Computed values

formula; space group; system; functional; remark; electronic density of states near the Fermi level (within about 0.4 eV) [states/eV per atom]
HfLiAu3Hg; Cm; -; HSE06 hybrid DFT; -; 0.296
CsCl-type rhodium aluminide; -; Pt(Rh) center, substitution level 1/16; r2SCAN meta-GGA; -; 0.361
WCo4NiSi9; R3m; neutral V(Co) center (site 1 of 4), 45 atoms per supercell; optB88-vdW; -; 0.337
TiHf4NbC6; P3m1; Zr(Hf) center (site 1 of 4), substitution level 1/16; GGA-PBEsol; -; 0.210
gamma-pentaniobium trisilicide; -; Ni(Si) center, substitution level 1/12; r2SCAN+rVV10; -; 0.648
HfZrCN; P3m1; -; MS-PBEl; -; 0.221
TiW2; Fd-3m; -; SCAN; -; 0.511
YScAg4; Cmmm; -; HISS; -; 0.316
LaZrGe; I4/mmm; neutral V(Ge) center, 30 atoms per supercell; vdW-DF-cx; -; 1.287
L12 ScGa3; Pm-3m; -; HSE06 hybrid DFT; doubtful; 0.294
Ta3B2; P4/mbm; S(B) center, substitution level 1/12; DFT-LDA; -; 0.253
Nb2PN; P63/mmc; Se(P) center, Se doping level: 12.5%; SCAN; -; 0.508